Simulation summary

Crystal  Symmetry  System  Functional  Remark  Result
cesium tetrafluoroantimonate(III) (CsSbF$_4$)  C2  O on the F site (O$_\text{F}$) (1-fold site), site fraction 1/16  r2SCAN meta-GGA  -  total spin moment per cell 1 μB; maximum spin magnetic moment on a single atom 0.189 μB
K3Ag3Sb2  R-3m  neutral Ag vacancy, 32-atom cell  r2SCAN meta-GGA  -  total spin moment per cell 1 μB; maximum spin magnetic moment on a single atom 0.189 μB
LaAl$_3$O$_6$  C2/c  Hf on the La site (Hf$_\text{La}$), site fraction 1/4  AM05  doubtful: the moment doesn't fit the electron count, so bands are partly filled on this k-mesh  total spin moment per cell 0.887 μB; maximum spin magnetic moment on a single atom 0.520 μB
Ga2AlP3  Cm  neutral P vacancy (site 4 of 6), 36-atom cell  r2SCAN meta-GGA  -  total spin moment per cell 1 μB; maximum spin magnetic moment on a single atom 0.149 μB
RbBr$_4$  P1  Ba on the Rb site (Ba$_\text{Rb}$) (9-fold site), site fraction 1/6  DFT (PBEsol)  -  total spin moment per cell 1 μB; maximum spin magnetic moment on a single atom 0.221 μB
Ba$_6$Ni$_2$SiO$_7$  P1  pair in the close arrangement  r2SCAN meta-GGA  -  total spin moment per cell 6 μB; maximum spin magnetic moment on a single atom 1.426 μB; defect pairing energy (negative when pairing is favourable) -2.026 eV
Rb$_2$PtBr$_2$I$_4$  I4/mmm  S on the Br site (S$_\text{Br}$), site fraction 1/8  MN15  -  total spin moment per cell 1 μB; maximum spin magnetic moment on a single atom 0.497 μB
In3AlN4  Pmm2  neutral Al vacancy, 32-atom cell  r2SCAN+D3(BJ)  -  total spin moment per cell 3 μB; maximum spin magnetic moment on a single atom 0.571 μB
delafossite ScCuO$_2$  R$\bar{3}$m  Gd on the Sc site (Gd$_\text{Sc}$), site fraction 1/7  HISS  -  total spin moment per cell 7 μB; maximum spin magnetic moment on a single atom 6.918 μB
AlGeTe$_3$  -  neutral Ge vacancy (V$_\text{Ge}$) in a sheet, supercell size: 40 atoms  DFT-LDA  doubtful  total spin moment per cell 0.000 μB
InSbCl6  P312  neutral Cl interstitial, 24-atom cell  r2SCAN+D3(BJ)  -  total spin moment per cell 1 μB; maximum spin magnetic moment on a single atom 0.468 μB
Co$_2$Ge$_3$O$_8$  C2/m  Sb on the Ge site (Sb$_\text{Ge}$) (site 2 of 2), site fraction 1/6  optPBE-vdW  -  total spin moment per cell 11.03 μB; maximum spin magnetic moment on a single atom 2.465 μB